First-principles data

1. Cu2ZnSnSeTe3 [Cm], biaxially strained by +2% in the (001) plane: r2SCAN longest Se–X distance (X = first-shell neighbor) 2.639 Å, (001) out-of-plane strain -2.362 %
2. SnGeSe4 [C2/m], biaxially strained by +0.75% in the (100) plane: r2SCAN+D3(BJ) longest Se–X distance (X = first-shell neighbor) 2.704 Å, (100) out-of-plane strain -0.671 %